GGA-PBEsol gives Pb₂MgS₂Se in I4/mmm, #139 (remark: doubtful) an electron band mass of 0.24 mₑ.
DFT-LDA predicts that BaSrAlTaO6 in F-43m has an electron band mass of 0.75 mₑ.
HSE predicts that RaS₂ in C2/c, #15 (biaxial ε∥ = +1.6%, (001) plane) has a lowest optical phonon frequency at Γ (imaginary shown as negative) of 50.30 cm⁻¹.
r²SCAN gives SrPdCuZn in R3m, #160 a lattice parameter a of 4.328 angstrom, a unit cell dimension c of 15.85 angstrom, a mass density of 6.258 g cm⁻³ and a mean nearest-neighbour distance of 2.652 angstrom.
r²SCAN gives PtNi₃Al₄ in Cmmm, #65 a lattice parameter a of 5.875 angstrom, a lattice parameter b of 11.62 angstrom, a unit cell dimension c of 2.909 angstrom, a mass density of 8.008 g cm⁻³ and a mean nearest-neighbour distance of 2.503 angstrom.
GGA-PBEsol predicts that KBiF₄ in P4/mmm, #123 has an E_f of -2.6 eV per atom.
HSE gives Heusler MnCo₂Si (biaxial ε∥ = +4.5%, (110) plane) (remark: without LO-TO splitting) a highest phonon wavenumber at q = 0 (without LO–TO splitting) of 341 cm⁻¹.
r²SCAN predicts that hafnium monosulfide in P6₃/mmc, #194 has an average volume per atom of 17 Å^3/atom.
r²SCAN predicts that ScRuNiGa in F4̄3m, #216 has an average volume per atom of 14 Å^3/atom.
SevenNet-l3i5 (machine-learned potential) gives ZrMo₃Ga₂C₂ in P3m1, #156 (remark: without LO-TO splitting) a highest phonon wavenumber at q = 0 (without LO–TO splitting) of 548 cm⁻¹.
SOGGA predicts that SrHgSi in P6₃/mmc, #194 has a lowest optical phonon frequency at Γ (imaginary shown as negative) of 48.79 cm⁻¹.
r²SCAN gives InAlS₂ in C2/c, #15 a bulk elastic modulus of 22 GPa.
GGA-PBEsol gives RhIrCu₆ in P4/mmm, #123 a lowest optical phonon frequency at Γ (imaginary shown as negative) of 104.8 cm⁻¹, a phonon contribution to the basal-plane electrical resistivity at room temperature of 11.07 μΩ-cm, an e-ph resistivity at room temperature (I ∥ c) of 11.49 μΩ-cm, a λ of 0.219 and an electron MFP at room temperature of 8.677 nm.
MACE-MPA-0 (machine-learned potential) predicts that Ag₂Ru₅ in I4/mmm, #139 has an elastic stiffness coefficient c44 of 79.48 GPa, an isotropic Poisson ratio (VRH) of 0.276, an aggregate compressional wave velocity VP of 5.178 km/s, a S-wave velocity of the polycrystalline material of 2.880 km/s and a θD^el of 386.6 K.
r²SCAN gives Mg2La2CuAgP4 in Cm an E_f of -1.1 eV per atom.
rVV10 predicts that PtTeClF in P-1 has a mass density of 7.327 g cm⁻³, a mean nearest-neighbour distance of 2.305 angstrom, a lattice parameter a of 3.931 angstrom, a lattice parameter b of 6.732 angstrom, a unit cell dimension c of 6.767 angstrom and a mean nearest-neighbour (NN) separation for chlorine of 2.501 angstrom.